Calculated properties

formula	space group	method	calculated band gap [eV]
PtPd2Cd	Cmmm	hybrid DFT (HSE06)	0.00